Calculated properties

the Ge1 Se2 Te3 Y6 (010) surface [C2/m] (film 6.2 angstroms in thickness) was studied in DFT-HSE06, where its density of states within about 0.2 eV of the Fermi level equals 0.358 states/eV per atom. Within DFT-PBEsol, Hf2ZrIrAu2Al3 [Amm2] is found to have a density of states within about 0.2 eV of the Fermi level of 0.525 states/eV per atom, a shear modulus (Hill average) of 73.58 GPa, a Young's modulus (Hill average) of 191.3 GPa, a Poisson's ratio (Hill average) of 0.300, a longitudinal speed of sound in a polycrystal of 4.694 km/s and a transverse speed of sound in a polycrystal of 2.510 km/s. the Fe4 Mo1 V5 (110) surface [P4/mmm] (film 6.2 angstroms in thickness) was studied in DFT-r2SCAN (remark: doubtful), where its density of states within about 0.2 eV of the Fermi level equals 0.816 states/eV per atom, its spin polarisation near the Fermi level equals -18.47 % and its largest spin moment on one atom equals 2.748 μB. Within DFT-r2SCAN, a (10-10) film of Fe3Ga (about 13 Å thick) is found to have a density of states within about 0.2 eV of the Fermi level of 0.629 states/eV per atom, a spin polarisation near the Fermi level of -46.84 % and a largest spin moment on one atom of 2.930 μB. The (010) surface of Rb4Hg2O [C2/m] (10.6 Å film) was studied in DFT (LDA), where its density of states within about 0.2 eV of the Fermi level equals 0.545 states/eV per atom. the O4 Ti1 W1 (110) surface [I41md] (film 11.9 angstroms in thickness) was studied in DFT (LDA), where its density of states within about 0.2 eV of the Fermi level equals 0.489 states/eV per atom. Within r²SCAN+rVV10, the Au3 Ga6 Sr2 (10-10) surface [P-62m] (film 20.3 angstroms in thickness) is found to have a density of states within about 0.2 eV of the Fermi level of 0.376 states/eV per atom. AgSb2Te4 [R-3m] was studied in PBEsol+D3(BJ), where its density of states within about 0.2 eV of the Fermi level equals 0.465 states/eV per atom. Within DFT-PBEsol, a film with its surfaces parallel to the (100) planes of Al1 Mg4 Pd1 (roughly 10 Å in thickness, outermost Mg sites occupied by In) is found to have a density of states within about 0.2 eV of the Fermi level of 0.399 states/eV per atom. Within GAM, a film with its surfaces parallel to the (001) planes of Mo1 Ni2 (approximately 8 Å in thickness, {0001}-oriented with respect to the parent hexagonal axes) is found to have a density of states within about 0.2 eV of the Fermi level of 0.967 states/eV per atom. Within r²SCAN+SOC, the Mg1 Zr2 (10-11) surface [C2/m] (film 8.2 angstroms in thickness) is found to have a density of states within about 0.2 eV of the Fermi level of 1.181 states/eV per atom. the CsCl-type TmAu (110) surface (film 7.5 angstroms in thickness) was studied in DFT-PBEsol, where its density of states within about 0.2 eV of the Fermi level equals 4.804 states/eV per atom, its spin polarisation near the Fermi level equals -86.79 % and its largest spin moment on one atom equals 1.323 μB.